AlF6Fr2Tl in Fm-3m by HSE06 hybrid DFT -> calculated energy gap 6.74 eV
NiMnO2(OH)2 in C2/m by r2SCAN+rVV10 -> maximum on-site magnetic moment 2.54 μB, magnetic polarization J 0.00 T, min(E_non-FM) − EFM -35.2 meV per magnetic atom
Hf4Nb2O13 in P-1 by GGA-PBE -> calculated lowest direct bandgap 3.52 eV
CaEuRu4P4 in P4/mmm by r2SCAN meta-GGA -> V/N 16.7 A^3/atom
Ba7Mn16P16 in C2/m by r2SCAN meta-GGA -> E_f -0.98 eV per atom
Ir2FeGa in Fm-3m by GGA-PBE -> E_f -0.21 eV per atom
antimony sulfochloride in Pm by r2SCAN+D4 -> E_f -0.60 eV per atom
Cr3Si11O16Se9 in R-3m by r2SCAN+rVV10 -> net magnetic moment μ 0.00 μB per atom
lutetium fluoride in R-3 by HSE06+D3 -> calculated energy gap 8.72 eV
CoNi in R-3m by r2SCAN meta-GGA -> crystal density 9.22 g cm⁻³, formation energy with respect to competing phases 31 meV/atom, atomisation energy per atom 4.67 eV per atom, total density of states (TDOS) at EF 1.01 per eV per atom
Cs2GaAlH6 in C2/m by HSE06 hybrid DFT -> calculated lowest direct bandgap 1.47 eV
Cl6MnNaRb2 in I4/m by r2SCAN+U -> calculated energy gap 0.58 eV